Simulation summary

When Cs2FeCrCl6 (space group C2/m) is calculated with r2SCAN+U, the volume is 28.5 Å³/atom. We ran HSE06 on YGeTe3 (space group R-3) and found that its calculated least direct gap is 1.63 eV.